DFT results

[DFT (PBEsol)] Pd3Se4 (space group C2/m, #12), -0.5% [100] uniaxial strain: average volume per atom = 18.9 Å³/atom
[HSE06 hybrid DFT] SrPdPO6 (space group P312): computed band-gap energy = 0.00 eV
[r2SCAN+D3(BJ)] C18H16N2O4 (space group P-1, #2): minimum optical phonon frequency ω_min at the Γ point (imaginary modes negative) = 60.12 cm⁻¹
[r2SCAN meta-GGA] AuIF6 (space group R-3, #148) (remark: doubtful): electron effective mass = 0.56 m_e
[r2SCAN+rVV10] Fe3SiTe2 (space group P63/mmc, #194) (remark: without LO-TO splitting): maximum zone-center phonon frequency (no LO-TO splitting) = 397 cm⁻¹
[DFT (PBEsol)] Rb2KCs3O6 (space group Imm2, #44), (001) plane strained biaxially by +2.4%: electron effective mass = 0.60 m_e
[r2SCAN meta-GGA] Zr4O4TeS3 (space group I4mm, #107) (remark: doubtful: it includes the strain energy of another functional's geometry): enthalpy of formation = -2.65 eV per atom
[r2SCAN meta-GGA] TaPb2FeO6 (space group I4/m, #87) (remark: not the ground state): enthalpy of formation = -2.02 eV per atom
[r2SCAN meta-GGA] Zr3Rh2Pt (space group P4/mmm): average volume per atom = 18.0 Å³/atom
[r2SCAN meta-GGA] GaAlHgSe2Te2 (space group C2, #5): enthalpy of formation = -0.56 eV per atom
[SG4] AgAu4SbSn2 (space group Pmm2, #25): enthalpy of formation = -0.01 eV per atom
[r2SCAN meta-GGA] TaCs3Se3Te (space group Cmc21, #36): average volume per atom = 43.3 Å³/atom
[DFT-LDA] Ni4PdPtMn2 (space group Pmm2, #25): average DOS within approximately ±0.2 eV of the Fermi level = 1.137 states/eV per atom, DOS spin polarization near EF = 5.73 %, highest spin moment of any atom = 3.442 Bohr magnetons
[HSE06 hybrid DFT] ordered Hg0.6Cd0.4S (space group R3m, #160), lattice parameters set to Hg3Zn2S5 values: computed lowest direct bandgap = 1.047 eV
[DFT (PBEsol)] FeLa2MgS6 (space group R-3, #148): mass density = 4.664 g/cm³, average distance from each atom to its closest neighbor = 2.409 Å, a-axis lattice constant = 6.827 Å, lattice parameter c = 14.56 Å, average distance from the S site to its 2 nearest neighbors = 2.388 Å
[optB88-vdW] K2SrSb2O7 (space group I4/mmm): average volume per atom = 14.9 Å³/atom